First-principles data

With DFT-PBEsol, we obtain for a neutral Rh vacancy (next to 6 Ga, 6 Rh and 2 Sc) in ScRh6Ga5 (C2/m) (36-atom cell, from the pure elements) a defect formation enthalpy ΔHf of 1.42 eV. Calculations on an isolated sheet of Sn3GeSSe7 (Cm, No. 8) (layer count 1) with rVV10 (remark: doubtful) yield an electron affinity of 5.65 eV. With DFT-PBEsol, we obtain for Ce3Pt4Ge2Si2 (Immm, No. 71) a mean atomic volume of 19.1 Å^3/atom. With DFT-r2SCAN, we obtain for a S atom occupying an O lattice site (S_O) (site 1 of 3) in Y3O4Cl (Cmcm, No. 63) (1/16 substitution) a calculated widest band gap in the vicinity of the Fermi level of 4.281 eV and a calculated ε(lowest unoccupied) − ε(highest occupied) of 4.281 eV. Calculations on a neutral C interstitial (C_i) in lanthanum zinc silicide (LaZnSi) (P6_3/mmc, No. 194) (supercell of 36 atoms) with DFT-HSE06 yield an average DOS within approximately ±0.4 eV of the Fermi level of 0.394 states/eV per atom. With vdW-DF-cx, we obtain for the (100) intermetallic Ga5Al7 surface (C2/m, No. 12) (slab thickness = 19.7 Å) (remark: doubtful: it includes the strain energy of another functional's geometry) a surface energy γ of 0.86 J/m^2. Calculations on V substituting for Ti (next to 3 Al, 12 Mn and 1 Ti) in Ti3Mn8Al (P3m1) (1 in 9) with DFT-r2SCAN yield an average DOS within approximately ±0.4 eV of the Fermi level of 1.069 states/eV per atom. Calculations on a neutral Si antisite on the Co site (Si_Co) in hafnium cobalt silicide (HfCoSi) (P4/nmm, No. 129) (24-atom host supercell, chemical potentials taken from the elemental phases) with DFT-PBEsol yield a defect formation enthalpy ΔHf of 0.71 eV.